Formula & Symmetry & System & Method & Remark & Result \\
\hline
(0001) hexagonal TaZn3 surface & P63/mmc & 20.0-Å-thick slab & LDA & - & vacuum work function 4.56 eV \\
ZrMo2Se4Te2 & Cm & sheet, 2 layers & r²SCAN+D3(BJ) & doubtful & vacuum work function 5.09 eV \\
monoclinic Cs3KAg2Sb2 & Pm & Pb_Ag, 1 out of 8 & r2SCAN & - & lattice parameter a 6.802 angstrom; lattice parameter b 6.595 angstrom; c-axis length 7.643 angstrom; average bond length at the dopant site (2 nearest neighbors) 2.997 angstrom; ΔV/V (per-atom volumes) 1.379 % \\
Mg4Ag3Al & P4/mmm & - & HSE06 & - & mean atomic volume 18.6 Å³ per atom \\
monoclinic Hf3Zr4N7 & C2/m & V_Hf^0 (site 2 of 2), supercell size: 42 atoms, reference: pure elements & HSE06 & doubtful: it includes the strain energy of another functional's geometry & defect formation enthalpy ΔHf 2.63 eV \\
Mg5Rh6Cu & Immm & (001) surface, 13.0 Å film & HSE12 & - & vacuum work function 4.29 eV \\
rhombohedral AuCu2Sn3 & R-3c & V_Cu^0, supercell size: 24 atoms, reference: pure elements & HSE06 & doubtful: it includes the strain energy of another functional's geometry & defect formation enthalpy ΔHf 0.45 eV \\
Ca2PbBr6 & - & sheet & GAM & - & VBM depth below vacuum 6.93 eV \\
(11-20) hexagonal BaAgSi surface & P63/mmc & 10.9-Å-thick slab & r²SCAN+SOC & - & density of states N(E) averaged over approximately EF ± 0.2 eV 0.828 states/eV per atom \\
rhombohedral Cs2ScTlI6 & R-3 & Se_I, 1 out of 18 & WC & doubtful: it includes the strain energy of another functional's geometry & ΔE_sub 1.63 eV \\
Pd2In3 & P-3m1 & Re substituting for Pd, 1 in 12 & r²SCAN+SOC & doubtful: it includes the strain energy of another functional's geometry & ΔE_sub 2.81 eV \\
hexagonal Nb4AuZnC2 & P-6m2 & Zn_Au^0, 32-atom simulation cell & PBEsol & - & density of states N(E) averaged over approximately EF ± 0.4 eV 0.478 states/eV per atom \\